Computed values

Q: What does DFT-r2SCAN give for trigonal Rb₂Al₂O(BO₃)₂ (space group P3̄1c, #163)?
A: The formation energy per atom is -2.80 eV atom⁻¹.

Q: What does DFT-r2SCAN give for tetragonal Mg₄AlPS₄ (space group I4̄, #82)?
A: The electron effective mass is 0.43 mₑ.

Task: estimate the DFT-r2SCAN result for trigonal intermetallic RhAuBi₂ (space group P3̄m1, #164).
Answer: ρel-ph (T = 300 K, lowest-resistivity direction) 17.74 uOhm cm, ratio of the largest to the smallest principal resistivity 1.98, electrical resistivity due to phonon scattering at 77 K, calculated with Ziman's formula and the r2SCAN functional 4.66 uOhm cm, r2SCAN relative temperature coefficient of the electron-phonon resistivity, d(ln ρ)/dT, at room temperature 0.34 % per K, Drude momentum relaxation time at room temperature calculated with r²SCAN 6.5 fs and ħω_p (r²SCAN) 5.95 eV

Q: What does r2SCAN+rVV10 give for tetragonal sodium actinium sulfide (NaAcS₂) (space group I4₁/amd, #141)?
A: The crystallographic density Dx is 4.79 g/cm³, the energy relative to competing phases is -12 meV atom⁻¹ and the cohesive energy is 4.89 eV atom⁻¹.

Task: estimate the DFT-r2SCAN result for orthorhombic La₂O₂S (space group Amm2, #38).
Answer: calculated Kane energy EP of the lowest direct interband transition 0.11 eV

Q: What does r2SCAN+rVV10 give for Ba2NiPtO6 (space group P-3m1)?
A: The crystallographic density Dx is 7.38 g/cm³ and the cohesive energy is 5.15 eV atom⁻¹.

Task: estimate the G0W0@r2SCAN result for CaTiSiO5 (space group C2/c).
Answer: calculated difference between the direct and fundamental G0W0 band gaps without excitonic effects 0.08 eV

Q: What does DFT-HSE06 give for stannite Cu₂ZnGeS₄?
A: The net magnetization is 0.00 μB/atom.

Task: estimate the r2SCAN with spin-orbit coupling result for chalcopyrite AgInS₂ (space group I4̄2d, #122).
Answer: Rashba parameter at the VBM (r2SCAN) 0.09 eV Å and r2SCAN VBM valley splitting 0.000 meV

Q: What does r2SCANh give for LiNbO3-type ZnTiO₃ (space group R3c, #161)?
A: The net magnetization is 0.00 μB/atom.

Q: What does r2SCAN, on the structure from r2SCAN, of the electrons alone give for arsenopyrite-type OsAsS?
A: The r2SCAN refractive index is 3.976 and the r²SCAN-calculated refractive index anisotropy Δn is 0.194.

Q: What does DFT-r2SCAN give for xenotime-type LuAsO₄?
A: The static dielectric constant κ is 9.5.